DFT results

When LT-TiPtGe (+1.5% uniaxial strain along [110]) is calculated with DFT (r2SCAN), the atomic volume is 17.6 Å³ per atom.